At the r2SCAN+rVV10 level, F substituting for O (next to 2 Fe and 2 Ti) in FeTi2O5 in P-1 (1 in 20) shows a substitution energy E_sub of -0.04 eV.
According to PBEsol+DMFT, orthorhombic gadolinium nickelate (GdNiO₃) in Pnma, orthorhombic has a max. long-lived d moment (PM state) of 0.622 μ_B, a maximum equal-time d-shell moment of 1.369 μ_B and a mass enhancement m*/m of 2.721.
At the r2SCAN level, substitutional Ge on the Al site (Ge_Al) in tetragonal BaSr₂AlO₄F in I4/mcm, tetragonal (1 in 4) shows a unit cell dimension a of 6.916 Å, a cell parameter along the c axis of 11.33 Å, a mean distance between the dopant and its 4 nearest neighbours of 1.922 Å and a volumetric strain based on volume per atom of 1.581 %.
According to TM, substitutional Sb on the Al site (Sb_Al) in B2 rhodium aluminide (1 in 16) (remark: doubtful: it includes the strain energy of another functional's geometry) has a substitution energy E_sub of 2.66 eV.
At the rVV10 level, S substituting for Se in 1T-VSe2 in P-3m1 (1 in 18) shows a substitution energy E_sub of -0.53 eV.
According to optB88-vdW, a neutral S vacancy (site 2 of 8) in WTiMo2S8 in P3m1 (36-atom cell, from the pure elements) (remark: doubtful: it includes the strain energy of another functional's geometry) has a formation enthalpy of 3.36 eV.
According to r2SCAN+D4, substitutional S on the P site (S_P) (site 1 of 3) in triclinic In₃P₂As in P1, triclinic (1 in 12) (remark: doubtful) has a substitution energy E_sub of -0.13 eV.
According to PET-OMat-S (machine-learned potential), a neutral La vacancy defect (Vac_La) (site 3 of 4) in tetragonal La₉ScSn₂ in P4/mmm, tetragonal (24-atom cell, from the pure elements) has a formation enthalpy of 1.04 eV.